Relaxed structures from a DFT study of these cases:
- bis(N,N'-diisopropylacetamidinato)cobalt adsorbed on amorphous Si3N4 with 4.3 NH2 and 4.3 NH per nm²
- the reaction N-H* + Co(iPr-amd)2 → N-Co(iPr-amd)* + HiPr-amd (Co(iPr-amd)2 = bis(N,N'-diisopropylacetamidinato)cobalt) on amorphous Si3N4 with 4.3 NH2 and 4.3 NH per nm²

They can include metastable forms and reference structures, such as a clean host or a free molecule. Learned potentials proposed many of the starting structures, and made any amorphous part.

A slab (C16CoH90N96Si62, net moment 3 μB), relaxed in r2SCAN+rVV10 with the first 78 atoms held:
265
Lattice="14.8504 0 0 -0.2059 15.6823 0 0 0 32.5" pbc="T T F"
H 13.02 4.703 6
H 5.492 12.544 6
H 11.577 2.737 6.169
H 2.224 5.796 6.18
H 4.048 10.578 6.169
H 9.546 13.637 6.18
H 4.895 0.087 6.398
H 6.408 2.757 6.418
H 12.217 7.928 6.398
H 13.73 10.598 6.418
H 0.223 4.558 6.589
H 7.545 12.399 6.589
H 4.157 3.87 6.727
H 11.479 11.711 6.727
H 0.017 7.137 6.786
H 7.34 14.978 6.786
Si 12.192 3.86 6.898
Si 4.664 11.701 6.898
H 9.923 7.277 7.009
H 2.395 15.118 7.009
H 13.265 0.943 7.178
H 5.736 8.784 7.178
N 12.342 7.451 7.282
N 4.814 15.292 7.282
H 1.965 1.413 7.474
N 8.97 2.868 7.483
N 0.587 4.529 7.536
Si 2.178 5.07 7.478
H 9.287 9.254 7.474
N 1.441 10.709 7.483
N 7.909 12.37 7.536
Si 9.501 12.911 7.478
N 3.631 4.099 7.553
H 8.647 6.42 7.608
H 5.314 6.986 7.606
N 10.953 11.94 7.553
H 1.118 14.262 7.608
H 12.636 14.827 7.606
Si 7.124 2.7 7.714
N 10.98 4.927 7.706
Si 14.446 10.541 7.714
N 3.452 12.768 7.706
N 5.484 6.014 7.828
N 12.807 13.855 7.828
Si 10.975 6.671 7.867
Si 13.918 7.426 7.882
Si 3.447 14.512 7.867
Si 6.389 15.267 7.882
N 8.33 5.551 8.019
N 0.802 13.392 8.019
N 13.073 3.293 8.276
N 5.545 11.134 8.276
N 2.119 1.667 8.433
Si 9.514 4.366 8.401
N 9.441 9.508 8.433
Si 1.986 12.207 8.401
N 6.909 1.189 8.522
Si 13.011 1.568 8.501
N 14.232 9.03 8.522
Si 5.483 9.41 8.501
Si 4.238 5.205 8.708
Si 11.56 13.046 8.708
Si 14.318 4.451 8.774
Si 6.811 5.541 8.783
N 2.79 6.118 8.84
Si 6.79 12.292 8.774
Si 14.133 13.382 8.783
N 10.112 13.959 8.84
Si 9.845 1.893 8.914
N 6.641 3.792 8.904
Si 2.317 9.734 8.914
N 13.964 11.633 8.904
N 11.346 1.037 8.985
N 3.818 8.878 8.985
N 14.023 6.166 9.137
N 6.495 14.007 9.137
N 10.729 7.092 9.543
N 3.201 14.934 9.543
Si 3.137 1.025 9.629
N 14.389 1.167 9.557
Si 0.961 2.192 9.615
Si 10.463 8.87 9.628
N 6.86 9.011 9.561
Si 8.286 10.037 9.616
N 9.848 3.393 9.784
Si 2.902 7.546 9.838
N 2.336 11.232 9.785
Si 10.228 15.387 9.838
N 9.03 0.712 9.898
N 1.5 8.55 9.891
N 4.62 1.685 9.998
Si 5.541 3.096 10.038
N 0.447 3.79 9.997
N 11.948 9.525 9.997
Si 12.866 10.938 10.04
N 7.772 11.634 9.997
Si 7.381 1.083 10.215
Si 14.705 8.928 10.217
N 4.677 4.535 10.344
N 6.421 6.387 10.316
N 12.002 12.377 10.345
N 13.743 14.23 10.319
N 2.144 1.863 10.811
Si 13.804 6.344 10.825
N 9.474 9.712 10.807
Si 6.274 14.184 10.825
Si 14.516 0.036 10.9
Si 6.987 7.875 10.897
N 6.786 2.482 11.095
Si 11.025 6.262 11.104
N 14.11 10.324 11.095
Si 3.5 14.097 11.099
N 6.357 0.112 11.251
N 12.517 5.327 11.295
N 13.682 7.952 11.256
N 4.984 13.163 11.268
Si 10.17 3.416 11.439
Si 2.66 11.253 11.446
Si 5.72 5.371 11.51
N 3.52 7.367 11.458
Si 13.047 13.211 11.515
N 10.855 15.213 11.455
Si 4.927 1.013 11.612
Si 0.702 4.34 11.62
N 0.401 5.976 11.59
N 8.429 7.31 11.614
Si 12.255 8.862 11.616
Si 8.03 12.186 11.621
N 7.718 13.819 11.593
N 0.895 15.148 11.626
N 11.693 2.648 11.783
N 9.956 5.093 11.76
N 4.186 10.501 11.827
N 2.431 12.931 11.756
N 11.079 7.675 12.139
N 3.551 15.511 12.137
N 2.304 4.325 12.247
N 9.633 12.178 12.246
N 13.698 0.766 12.262
Si 11.955 0.947 12.265
Si 2.688 2.658 12.266
N 6.164 8.586 12.267
Si 4.414 8.789 12.275
Si 10.017 10.51 12.261
Si 12.725 3.933 12.368
N 7.164 4.754 12.375
Si 8.519 5.786 12.424
Si 5.215 11.82 12.396
N 14.49 12.593 12.378
Si 0.997 13.618 12.424
N 9.083 2.675 12.533
Si 7.437 3.071 12.542
Si 3.105 5.922 12.54
H 0.559 6.47 12.463
N 1.559 10.485 12.503
Si -0.08 10.906 12.547
Si 10.433 13.772 12.542
H 7.873 14.31 12.47
N 4.338 2.334 12.584
N 14.39 3.469 12.581
N 11.661 10.18 12.586
N 6.877 11.304 12.579
Si 2.15 0.108 12.84
Si 9.469 7.961 12.838
N 4.755 5.658 12.9
N 12.082 13.504 12.908
H 9.453 1.986 13.175
Si 7.171 9.723 13.226
H 1.965 9.894 13.22
N 1.628 1.691 13.327
Si 14.709 1.883 13.261
N 8.945 9.544 13.312
H 12.148 10.462 13.433
H 4.793 2.592 13.453
H 5.084 5.165 13.718
H 12.402 12.994 13.722
N 2.129 6.485 13.827
N 9.443 14.381 13.8
N 11.39 0.978 13.914
N 8.998 6.64 13.877
N 3.811 8.768 13.909
N 1.502 14.464 13.879
N 6.739 2.489 14.026
N 12.183 4.225 14.002
N 14.075 10.324 14.012
N 4.791 12.393 13.964
H 11.246 4.607 14.068
H 3.847 12.726 14.1
H 6.808 1.492 14.196
H 2.205 7.423 14.19
H 14.199 9.338 14.205
H 9.671 15.286 14.193
H 11.513 1.913 14.296
H 1.672 5.829 14.439
H 4.086 7.942 14.43
H 4.182 9.567 14.415
H 11.882 0.328 14.517
H 9.029 13.732 14.45
H 12.803 4.8 14.559
H 9.572 6.264 14.617
H 2.128 14.07 14.567
H 5.084 11.81 14.737
H 7.078 2.972 14.849
H 11.901 6.974 14.824
N 6.539 9.656 14.839
N 14.234 1.743 14.909
H 14.281 10.852 14.861
H 12.23 8.69 15.07
H 13.427 2.273 15.205
H 6.379 8.71 15.164
H 10.235 11.158 15.205
H 1.864 11.436 15.154
H 14.184 14.417 15.323
H 14.23 6.244 15.364
H 0.153 1.905 15.543
H 7.162 10.103 15.502
C 11.948 7.764 15.577
H -0.085 7.917 15.591
H 10.984 13.452 15.768
H 10.951 7.917 15.997
C 14.316 7.056 16.093
H 8.989 12 16.139
H 12.597 14.691 16.067
C 2.008 11.509 16.235
C 10.006 11.599 16.176
C 13.573 14.235 16.212
H 3.037 11.821 16.429
H 1.105 13.449 16.36
C 13.462 12.77 16.497
N 12.329 12.083 16.606
C 11.009 12.681 16.55
C 12.956 7.444 16.676
H 1.868 10.509 16.658
N 14.517 11.966 16.681
H 0.155 6.745 16.881
H 10.031 10.796 16.919
C 1.014 12.479 16.863
H 14.066 14.751 17.039
H 12.578 6.588 17.253
N 13.099 8.601 17.53
Co 13.298 10.588 17.505
H 9.646 13.785 17.836
C 10.638 13.328 17.884
H 11.36 14.098 18.164
C 1.312 12.675 18.349
H 2.324 13.056 18.505
H 10.632 12.569 18.67
H 0.606 13.375 18.8
C 13.126 8.571 18.857
H 1.215 11.718 18.869
H 13.735 6.585 19.379
N 13.275 9.794 19.356
H 12.002 6.857 19.472
C 12.975 7.314 19.665
H 13.62 12.202 20.398
H 11.936 11.719 20.626
H 13.061 7.505 20.731
C 13.361 10.098 20.769
H 0.633 10.494 20.796
C 12.956 11.551 20.973
H 0.229 8.813 21.152
H 12.656 9.471 21.334
C -0.081 9.848 21.311
H 13.021 11.834 22.025
H -0.029 10.061 22.381

A slab (C16CoH90N96Si62, net moment 1 μB), relaxed in r2SCAN+rVV10 with the first 78 atoms held:
265
Lattice="14.8504 0 0 -0.2059 15.6823 0 0 0 32.5" pbc="T T F"
H 13.02 4.703 6
H 5.492 12.544 6
H 11.577 2.737 6.169
H 2.224 5.796 6.18
H 4.048 10.578 6.169
H 9.546 13.637 6.18
H 4.895 0.087 6.398
H 6.408 2.757 6.418
H 12.217 7.928 6.398
H 13.73 10.598 6.418
H 0.223 4.558 6.589
H 7.545 12.399 6.589
H 4.157 3.87 6.727
H 11.479 11.711 6.727
H 0.017 7.137 6.786
H 7.34 14.978 6.786
Si 12.192 3.86 6.898
Si 4.664 11.701 6.898
H 9.923 7.277 7.009
H 2.395 15.118 7.009
H 13.265 0.943 7.178
H 5.736 8.784 7.178
N 12.342 7.451 7.282
N 4.814 15.292 7.282
H 1.965 1.413 7.474
N 8.97 2.868 7.483
N 0.587 4.529 7.536
Si 2.178 5.07 7.478
H 9.287 9.254 7.474
N 1.441 10.709 7.483
N 7.909 12.37 7.536
Si 9.501 12.911 7.478
N 3.631 4.099 7.553
H 8.647 6.42 7.608
H 5.314 6.986 7.606
N 10.953 11.94 7.553
H 1.118 14.262 7.608
H 12.636 14.827 7.606
Si 7.124 2.7 7.714
N 10.98 4.927 7.706
Si 14.446 10.541 7.714
N 3.452 12.768 7.706
N 5.484 6.014 7.828
N 12.807 13.855 7.828
Si 10.975 6.671 7.867
Si 13.918 7.426 7.882
Si 3.447 14.512 7.867
Si 6.389 15.267 7.882
N 8.33 5.551 8.019
N 0.802 13.392 8.019
N 13.073 3.293 8.276
N 5.545 11.134 8.276
N 2.119 1.667 8.433
Si 9.514 4.366 8.401
N 9.441 9.508 8.433
Si 1.986 12.207 8.401
N 6.909 1.189 8.522
Si 13.011 1.568 8.501
N 14.232 9.03 8.522
Si 5.483 9.41 8.501
Si 4.238 5.205 8.708
Si 11.56 13.046 8.708
Si 14.318 4.451 8.774
Si 6.811 5.541 8.783
N 2.79 6.118 8.84
Si 6.79 12.292 8.774
Si 14.133 13.382 8.783
N 10.112 13.959 8.84
Si 9.845 1.893 8.914
N 6.641 3.792 8.904
Si 2.317 9.734 8.914
N 13.964 11.633 8.904
N 11.346 1.037 8.985
N 3.818 8.878 8.985
N 14.023 6.166 9.137
N 6.495 14.007 9.137
N 10.729 7.092 9.543
N 3.201 14.934 9.543
Si 3.139 1.026 9.628
N 14.387 1.17 9.561
Si 0.963 2.195 9.616
Si 10.461 8.868 9.629
N 6.859 9.011 9.56
Si 8.285 10.035 9.616
N 9.86 3.391 9.788
Si 2.901 7.545 9.838
N 2.336 11.233 9.786
Si 10.225 15.385 9.84
N 9.028 0.709 9.892
N 1.499 8.549 9.889
N 4.624 1.683 9.997
Si 5.542 3.096 10.038
N 0.447 3.792 9.999
N 11.947 9.524 9.998
Si 12.867 10.936 10.04
N 7.773 11.634 9.995
Si 7.382 1.084 10.216
Si 14.704 8.928 10.217
N 4.676 4.533 10.343
N 6.415 6.386 10.315
N 12.001 12.374 10.343
N 13.739 14.228 10.317
N 2.15 1.868 10.808
Si 13.796 6.345 10.822
N 9.472 9.71 10.808
Si 6.272 14.185 10.822
Si 14.511 0.033 10.897
Si 6.983 7.873 10.895
N 6.787 2.481 11.095
Si 11.019 6.26 11.1
N 14.115 10.326 11.092
Si 3.497 14.101 11.1
N 6.359 0.111 11.255
N 12.507 5.326 11.274
N 13.679 7.954 11.255
N 4.982 13.167 11.268
Si 10.182 3.416 11.45
Si 2.661 11.259 11.448
Si 5.717 5.37 11.51
N 3.514 7.369 11.459
Si 13.046 13.207 11.512
N 10.839 15.21 11.462
Si 4.928 1.015 11.614
Si 0.704 4.343 11.622
N 0.392 5.979 11.595
N 8.426 7.307 11.608
Si 12.249 8.857 11.617
Si 8.03 12.181 11.619
N 7.718 13.817 11.593
N 0.895 15.153 11.616
N 11.708 2.661 11.832
N 9.953 5.094 11.762
N 4.189 10.507 11.826
N 2.428 12.937 11.76
N 11.07 7.673 12.135
N 3.548 15.515 12.139
N 2.307 4.333 12.242
N 9.632 12.17 12.241
N 13.688 0.75 12.267
Si 11.937 0.946 12.276
Si 2.692 2.667 12.261
N 6.159 8.586 12.264
Si 4.409 8.791 12.271
Si 10.014 10.503 12.265
Si 12.734 3.98 12.397
N 7.16 4.751 12.372
Si 8.513 5.783 12.421
Si 5.216 11.823 12.393
N 14.489 12.593 12.377
Si 0.992 13.625 12.424
N 9.083 2.653 12.518
Si 7.444 3.069 12.54
Si 3.102 5.928 12.549
H 0.511 6.473 12.471
N 1.563 10.489 12.506
Si -0.075 10.905 12.544
Si 10.428 13.76 12.545
H 7.841 14.304 12.473
N 4.339 2.337 12.584
N 14.399 3.47 12.586
N 11.662 10.177 12.587
N 6.878 11.303 12.577
Si 2.143 0.121 12.834
Si 9.459 7.957 12.836
N 4.753 5.663 12.898
N 12.079 13.5 12.902
Si 14.695 1.883 13.224
H 9.496 2.061 13.23
Si 7.165 9.72 13.225
H 1.974 9.907 13.228
N 1.619 1.706 13.315
N 8.938 9.54 13.313
H 4.801 2.607 13.446
H 12.137 10.441 13.446
H 5.088 5.193 13.727
H 12.396 12.975 13.706
N 11.33 0.921 13.909
N 2.169 6.456 13.884
N 8.979 6.641 13.873
N 3.786 8.776 13.892
N 9.485 14.298 13.868
N 1.477 14.486 13.877
N 6.744 2.503 14.03
N 12.3 4.551 13.969
N 14.081 10.32 14.011
N 4.799 12.418 13.954
H 11.351 4.878 14.088
H 3.871 12.801 14.063
H 6.826 1.512 14.227
H 2.102 7.417 14.181
H 14.205 9.335 14.216
H 9.459 15.253 14.184
H 1.538 5.822 14.345
H 11.559 0.073 14.416
H 11.739 1.692 14.428
H 3.993 7.937 14.421
H 4.172 9.556 14.416
H 8.886 13.66 14.365
H 9.519 6.274 14.642
H 2.081 14.098 14.588
H 12.575 3.953 14.738
H 11.547 7.245 14.708
H 5.037 11.822 14.737
N 14.056 1.813 14.837
H 7.052 3.016 14.845
N 6.516 9.654 14.83
H 14.33 10.833 14.855
H 12.276 8.794 15.125
H 13.889 0.867 15.157
H 6.33 8.712 15.151
H 1.96 11.732 15.215
H 10.672 11.96 15.368
H 14.678 2.253 15.506
C 11.848 7.882 15.539
H 7.127 10.095 15.509
H 10.444 10.221 15.561
H 13.433 6.5 15.713
H 13.467 13.914 15.716
H 10.958 8.159 16.107
C 10.372 11.179 16.073
C 2.171 12.05 16.24
H 3.03 12.726 16.235
H 0.649 13.537 16.215
H 9.32 11.347 16.325
C 12.862 7.142 16.399
H 11.916 13.617 16.514
C 12.995 13.551 16.635
H 0.075 5.629 16.749
H 3.237 7.673 16.668
H 3.456 9.415 16.785
H 2.442 11.16 16.806
H 11.458 5.565 16.882
C 13.439 12.14 16.893
C 0.959 12.714 16.872
N 13.788 8.062 17.048
N 12.655 11.089 17.029
N -0.13 11.758 16.961
H 1.707 6.183 17.154
Co 14.222 9.923 17.305
C 11.236 11.218 17.331
C 12.148 6.236 17.402
C 0.655 6.259 17.422
C 0.177 7.683 17.373
C 3.37 8.498 17.37
H 13.303 14.222 17.441
N 0.917 8.738 17.665
H 11.071 12.188 17.82
H 4.308 8.345 17.909
H 11.047 9.152 17.932
H 12.849 5.625 17.974
H 11.574 6.84 18.109
C 1.293 13.311 18.24
H 2.105 14.038 18.159
C 2.195 8.583 18.347
C 10.838 10.143 18.334
H 0.535 5.856 18.431
H 9.774 10.209 18.569
H 0.426 13.816 18.668
H 2.507 10.661 18.847
H 2.17 7.642 18.914
H 1.596 12.529 18.937
H 11.408 10.253 19.258
C 2.398 9.704 19.355
H 3.301 9.53 19.945
H 1.545 9.775 20.031

A slab (C16CoH90N96Si62, net moment 1 μB), relaxed in r2SCAN+rVV10 with the first 78 atoms held:
265
Lattice="14.8504 0 0 -0.2059 15.6823 0 0 0 32.5" pbc="T T F"
H 13.02 4.703 6
H 5.492 12.544 6
H 11.577 2.737 6.169
H 2.224 5.796 6.18
H 4.048 10.578 6.169
H 9.546 13.637 6.18
H 4.895 0.087 6.398
H 6.408 2.757 6.418
H 12.217 7.928 6.398
H 13.73 10.598 6.418
H 0.223 4.558 6.589
H 7.545 12.399 6.589
H 4.157 3.87 6.727
H 11.479 11.711 6.727
H 0.017 7.137 6.786
H 7.34 14.978 6.786
Si 12.192 3.86 6.898
Si 4.664 11.701 6.898
H 9.923 7.277 7.009
H 2.395 15.118 7.009
H 13.265 0.943 7.178
H 5.736 8.784 7.178
N 12.342 7.451 7.282
N 4.814 15.292 7.282
H 1.965 1.413 7.474
N 8.97 2.868 7.483
N 0.587 4.529 7.536
Si 2.178 5.07 7.478
H 9.287 9.254 7.474
N 1.441 10.709 7.483
N 7.909 12.37 7.536
Si 9.501 12.911 7.478
N 3.631 4.099 7.553
H 8.647 6.42 7.608
H 5.314 6.986 7.606
N 10.953 11.94 7.553
H 1.118 14.262 7.608
H 12.636 14.827 7.606
Si 7.124 2.7 7.714
N 10.98 4.927 7.706
Si 14.446 10.541 7.714
N 3.452 12.768 7.706
N 5.484 6.014 7.828
N 12.807 13.855 7.828
Si 10.975 6.671 7.867
Si 13.918 7.426 7.882
Si 3.447 14.512 7.867
Si 6.389 15.267 7.882
N 8.33 5.551 8.019
N 0.802 13.392 8.019
N 13.073 3.293 8.276
N 5.545 11.134 8.276
N 2.119 1.667 8.433
Si 9.514 4.366 8.401
N 9.441 9.508 8.433
Si 1.986 12.207 8.401
N 6.909 1.189 8.522
Si 13.011 1.568 8.501
N 14.232 9.03 8.522
Si 5.483 9.41 8.501
Si 4.238 5.205 8.708
Si 11.56 13.046 8.708
Si 14.318 4.451 8.774
Si 6.811 5.541 8.783
N 2.79 6.118 8.84
Si 6.79 12.292 8.774
Si 14.133 13.382 8.783
N 10.112 13.959 8.84
Si 9.845 1.893 8.914
N 6.641 3.792 8.904
Si 2.317 9.734 8.914
N 13.964 11.633 8.904
N 11.346 1.037 8.985
N 3.818 8.878 8.985
N 14.023 6.166 9.137
N 6.495 14.007 9.137
N 10.729 7.092 9.543
N 3.201 14.934 9.543
Si 3.138 1.027 9.628
N 14.388 1.167 9.558
Si 0.962 2.194 9.616
Si 10.46 8.866 9.628
N 6.86 9.01 9.56
Si 8.285 10.035 9.616
N 9.86 3.389 9.788
Si 2.904 7.546 9.836
N 2.335 11.232 9.787
Si 10.224 15.386 9.838
N 9.027 0.709 9.891
N 1.5 8.549 9.891
N 4.623 1.683 9.996
Si 5.541 3.096 10.039
N 0.443 3.79 10.002
N 11.945 9.525 9.995
Si 12.865 10.937 10.038
N 7.77 11.632 9.997
Si 7.382 1.085 10.217
Si 14.706 8.924 10.216
N 4.676 4.535 10.344
N 6.418 6.387 10.315
N 12 12.375 10.344
N 13.742 14.228 10.315
N 2.149 1.869 10.807
Si 13.794 6.341 10.822
N 9.471 9.707 10.809
Si 6.271 14.185 10.823
Si 14.515 0.033 10.896
Si 6.987 7.873 10.895
N 6.786 2.484 11.095
Si 11.021 6.255 11.095
N 14.111 10.323 11.094
Si 3.495 14.102 11.101
N 6.357 0.112 11.254
N 12.504 5.32 11.261
N 13.68 7.952 11.254
N 4.981 13.166 11.271
Si 2.661 11.258 11.449
Si 10.18 3.413 11.453
Si 5.719 5.371 11.511
N 3.523 7.372 11.455
Si 13.044 13.211 11.509
N 10.84 15.207 11.457
Si 4.926 1.016 11.614
Si 0.696 4.341 11.627
N 0.387 5.975 11.594
N 8.428 7.309 11.613
Si 12.25 8.855 11.609
Si 8.029 12.181 11.621
N 7.716 13.815 11.593
N 0.9 15.151 11.614
N 11.705 2.66 11.839
N 9.95 5.092 11.751
N 4.187 10.505 11.833
N 2.428 12.935 11.761
N 11.078 7.67 12.135
N 3.547 15.514 12.142
N 2.302 4.333 12.247
N 9.632 12.169 12.241
N 13.692 0.749 12.262
Si 11.939 0.944 12.275
Si 2.687 2.666 12.263
N 6.165 8.587 12.266
Si 4.415 8.789 12.272
Si 10.016 10.502 12.263
Si 12.725 3.987 12.405
N 7.161 4.757 12.375
Si 8.52 5.782 12.425
Si 5.214 11.824 12.399
N 14.488 12.595 12.373
Si 0.992 13.627 12.424
N 9.077 2.65 12.519
Si 7.44 3.072 12.542
Si 3.101 5.927 12.537
H 0.534 6.469 12.468
N 1.56 10.489 12.51
Si -0.075 10.913 12.535
Si 10.427 13.763 12.542
H 7.852 14.306 12.47
N 4.334 2.337 12.582
N 14.39 3.471 12.595
N 11.665 10.172 12.586
N 6.877 11.302 12.584
Si 2.141 0.121 12.839
Si 9.467 7.951 12.837
N 4.751 5.663 12.9
N 12.078 13.5 12.898
Si 14.689 1.884 13.231
Si 7.172 9.719 13.225
H 1.974 9.909 13.231
N 1.615 1.704 13.314
H 9.496 2.088 13.252
N 8.949 9.538 13.321
H 4.804 2.615 13.438
H 12.135 10.45 13.44
H 5.078 5.168 13.717
H 12.411 13.022 13.723
N 2.128 6.502 13.818
N 9.466 14.31 13.846
N 11.343 0.9 13.908
N 12.279 4.612 13.941
N 9.013 6.631 13.874
N 3.816 8.766 13.909
N 1.467 14.484 13.878
N 6.72 2.52 14.025
H 11.377 5.055 14.046
N 14.084 10.352 14.033
N 4.792 12.416 13.96
H 3.878 12.829 14.075
H 6.792 1.529 14.227
H 2.191 7.445 14.169
H 14.222 9.369 14.243
H 9.497 15.255 14.193
H 11.596 0.049 14.398
H 11.775 1.66 14.428
H 1.616 5.859 14.397
H 4.076 7.926 14.416
H 4.224 9.544 14.418
H 8.917 13.664 14.388
H 9.577 6.247 14.624
H 12.171 7.893 14.555
H 2.032 14.109 14.625
N 14.03 1.806 14.829
H 7.038 3.031 14.839
H 12.521 4.103 14.779
N 6.533 9.645 14.837
H 14.389 10.89 14.834
H 5.043 11.84 14.752
H 13.943 0.859 15.177
H 14.64 4.667 15.218
H 6.4 8.696 15.166
H 14.127 6.947 15.382
H 14.556 2.341 15.511
H 10.863 8.649 15.458
H 7.131 10.118 15.505
C 11.824 8.149 15.562
H 10.398 2.949 15.681
H 8.859 2.088 15.781
H 12.539 8.851 15.995
H 8.962 3.812 16.214
C 0.025 5.109 16.189
C 9.477 2.851 16.257
H 1.108 5.227 16.274
H 7.942 5.754 16.293
H 9.236 7.817 16.317
C 14.147 6.443 16.359
C 11.731 6.891 16.361
N 10.6 6.276 16.735
N 12.777 6.186 16.765
H 14.55 4.419 16.97
H 1.023 7.579 17.021
C 9.438 7.086 17.112
C 8.206 6.209 17.249
C 0.008 7.353 17.359
H 14.319 8.293 17.49
H 7.354 6.801 17.59
H 10.221 1.462 17.678
C 9.779 2.468 17.698
Co 11.688 5.013 17.8
H 8.393 5.421 17.981
H 7.797 1.687 18.112
N 10.759 3.391 18.246
H 0.074 6.868 18.334
H 10.577 8.496 18.312
C 9.711 7.839 18.414
C 8.504 2.404 18.538
H 8.021 3.381 18.571
H 8.851 8.445 18.708
N 12.719 3.894 19.045
H 0.499 4.772 19.016
C 11.729 3.017 19.085
H 0.423 3.018 19.196
H 9.923 7.127 19.217
H 11.031 1.04 19.533
H 8.722 2.102 19.564
C 0.244 3.966 19.706
C 11.685 1.798 19.959
H 12.678 1.372 20.093
H 13.491 6.229 20.096
C 13.641 4.077 20.153
H 0.914 4.032 20.565
C 13.372 5.423 20.824
H 11.29 2.053 20.946
H 13.461 3.29 20.896
H 12.35 5.467 21.205
H 14.062 5.598 21.652
